Q: What does r2SCAN give for neutral Se on the S site (Se$_{\mathrm{S}}$) (site 1 of 2) in rhombohedral Pb$_4$S$_3$Se (R$\bar{3}$m, no. 166) (supercell of 32 atoms)?
A: The computed widest band gap in the vicinity of the Fermi level is 0.515 eV and the computed energy gap between occupied and unoccupied states is 0.515 eV.

Q: What does PBE give for monoclinic Al$_2$GaIn$_2$P$_5$ (Cm, no. 8)?
A: The computed widest band gap in the vicinity of the Fermi level is 1.458 eV and the computed energy gap between occupied and unoccupied states is 1.458 eV.